Computed values

At the r²SCAN+rVV10 level, a surface Hf atom (bonded to 4 O and 2 F, and to F of the adsorbate; 1.1 Å below the adsorbate-free surface's top heavy atom) beside reacted hexafluoroacetylacetone (enol) (split into C5HF6O2 (on Hf) and H (on O)) on fluorinated (001)-oriented m-HfO₂ slab with 7.6 bridge-bonded F atoms per nm² (adsorption density 0.95 nm⁻²) (remark: one of several forms of this termination; the surface is metastable, as it has a lower form; other products may be lower) shows a Hf-O bond length (min) of 1.92 Å, a length of the longest hafnium–oxygen bond of 2.15 Å, a Hf-F bond length (min) of 2.09 Å, a length of the longest hafnium–fluorine bond of 2.13 Å and a Hf–F bond length to the adsorbate of 2.48 Å.